GeSiO$_4$ (space group C2), -1.6% (001) biaxial strain; rigid-ion Morse (force field); mean in-plane stress σ$_∥$ (positive = tensile) -1.438 GPa
Cd$_2$ZnSSe$_2$ (space group Cm), (100) plane strained biaxially by +2%, remaining dimensions unchanged; r²SCAN; mean in-plane stress σ$_∥$ (positive = tensile) 2.386 GPa
GeSi$_5$N$_8$ (space group I-4), -3% (001) biaxial strain; PBE; mean in-plane stress σ$_∥$ (positive = tensile) -9.965 GPa
SiSn (space group P6$_3$mc), +1% (0001) biaxial strain; PBE (remark: doubtful); mean in-plane stress σ$_∥$ (positive = tensile) 1.394 GPa
Ga$_3$AlAs$_4$ (gallium aluminum arsenide) (space group Cm), (010) plane strained biaxially by -4.5%, remaining dimensions unchanged; LDA; mean in-plane stress σ$_∥$ (positive = tensile) -9.906 GPa
AuAg3In (space group R3m), -1.5% biaxial strain in the (0001) plane; r²SCAN; mean in-plane stress σ$_∥$ (positive = tensile) -1.638 GPa
Ge4Si (space group Imma), -3% biaxial strain in the (001) plane; PBEsol; mean in-plane stress σ$_∥$ (positive = tensile) -4.579 GPa
Cd$_3$MgSn$_2$O$_8$ (cadmium magnesium tin oxide) (space group Pm), +2% (100) biaxial strain; PBEsol; mean in-plane stress σ$_∥$ (positive = tensile) 4.361 GPa